Computed values

compound; symmetry; system; experiment; theory; result
3C-SiC; No. 216; (001) plane strained biaxially by +1%; unstrained SiC (β, F-43m): density 3.16 g/cm³; PBEsol; "ρ 3.175 g/cm^3; mean NN distance 1.896 Å; minimum distance from C to its nearest neighbors 1.896 Å; longest C bond length in the first coordination shell 1.896 Å; (001) out-of-plane strain -0.713 %"
VS; Cmcm; -; VS (phase not stated): density 4.89 g/cm³ (specific gravity); PBEsol; "ρ 5.346 g/cm^3; mean NN distance 2.360 Å; lattice parameter a 3.132 Å; unit cell dimension b 5.419 Å; lattice constant c 6.075 Å; average S-site bond length (6 nearest neighbors) 2.361 Å"
tetragonal Ca₂CdSnH₈; No. 99; -; -; PBE+D3(BJ); "ρ 3.664 g/cm^3; mean NN distance 2.058 Å; lattice parameter a 3.889 Å; lattice constant c 9.567 Å; H-site bond distance averaged over the first neighbor shell 2.224 Å"
hexagonal WSe₃; No. 191; -; -; PBEsol; "ρ 5.494 g/cm^3; mean NN distance 2.451 Å; lattice parameter a 9.498 Å; lattice constant c 4.883 Å; average Se-site bond length (2 nearest neighbors) 2.454 Å"
tetragonal Zr₃TiS₈; No. 121; -; -; PBEsol; "ρ 4.026 g/cm^3; mean NN distance 2.430 Å; lattice parameter a 6.130 Å; lattice constant c 12.69 Å; S-site bond distance averaged over the first neighbor shell 2.486 Å"
Cd2ZnTe3; P63mc; -; -; PBE; "ρ 5.479 g/cm^3; mean NN distance 2.773 Å; lattice parameter a 4.563 Å; lattice constant c 22.62 Å"
rhombohedral SnSSe; No. 160; -; -; PBE+D3(BJ); "ρ 5.561 g/cm^3; mean NN distance 2.699 Å; lattice parameter a 3.701 Å; lattice constant c 17.35 Å; average Sn-site bond length (6 nearest neighbors) 2.711 Å"
monoclinic SnSiO₄; No. 4; -; -; PBEsol; "ρ 3.970 g/cm^3; mean NN distance 1.745 Å; lattice parameter a 5.330 Å; unit cell dimension b 4.235 Å; lattice constant c 7.811 Å; conventional unit-cell parameter β 90.07 deg"